Simulation summary

r²SCAN run on KErPo2 (space group P63/mmc) finished: spin polarisation near the Fermi level = -80.69 %, largest spin moment on one atom = 2.704 μB
GGA-PBEsol run on A15 Fe (remark: doubtful: two programs disagree under PBEsol) finished: spin polarisation near the Fermi level = 55.96 %